Calculated properties

Rh_Co defect 0.1 Å beneath the Co/Si-terminated (100) surface of CoSi by rev-vdW-DF2 => height of Rh above the clean surface's top atoms 0.12 Å, displacement of Rh from the lattice site 0.18 Å, distance from Rh to the nearest Si 2.38 Å, distance from Rh to the nearest Co 2.74 Å, Bader charge of Rh -0.90 e, largest displacement of a host atom 0.10 Å
substitutional Rh impurity at a lattice site 2.3 Å beneath the (111) surface of Pt by rev-vdW-DF2 => height of Rh above the clean surface's top atoms -2.32 Å, displacement of Rh from the lattice site 0.02 Å, distance from Rh to the nearest Pt 2.76 Å, Bader charge of Rh 0.28 e, largest displacement of a host atom 0.04 Å
substitutional Rh at a lattice site 0.8 Å below the stepped Ru(10-15) surface by rev-vdW-DF2 => height of Rh above the clean surface's top atoms -0.70 Å, displacement of Rh from the lattice site 0.06 Å, distance from Rh to the nearest Ru 2.63 Å, Bader charge of Rh -0.21 e, largest displacement of a host atom 0.02 Å